First-principles data

Crystal  Space group  Case  Method  Remark  Result
GeSiN2O  Cm  neutral Si vacancy, 30-atom cell  GGA-PBE  -  total spin magnetic moment of the cell 4 μB
K2GeF6  P-3  neutral V_{F}, 27 atoms per supercell  GGA-PBEsol  -  total spin magnetic moment of the cell 1 μB; maximum site-projected spin moment 0.227 μB
ordered CsI0.5Br0.5  I4/mmm  S_{Br}, doped at 1 in 8, biaxially strained by -0.8% in the (001) plane  GGA-PBEsol  -  total spin magnetic moment of the cell 1 μB; maximum site-projected spin moment 0.412 μB
Tl2MnGeTe4  I-42m  Al_{Ge}, 1 out of 4  GGA-PBEsol  doubtful  total spin magnetic moment of the cell 0.038 μB; maximum site-projected spin moment 3.917 μB
B2 KCl  -  O_{Cl}, 1 out of 16  GGA-PBEsol  -  total spin magnetic moment of the cell 0.997 μB; maximum site-projected spin moment 0.722 μB
ordered Sn0.5Si0.5O2  Cmmm  neutral V_{Sn}, 24 atoms per supercell  GGA-PBE  -  total spin magnetic moment of the cell 0.000 μB; maximum site-projected spin moment 0.000 μB
SiO2  P1  As_{O} (site 3 of 8), 1 out of 16  r²SCAN  -  total spin magnetic moment of the cell 1 μB; maximum site-projected spin moment 0.325 μB
MnAlO3  P-1  Sn substituting for Mn, 1 in 6  r2SCAN+rVV10  -  total spin magnetic moment of the cell 5 μB; maximum site-projected spin moment 3.925 μB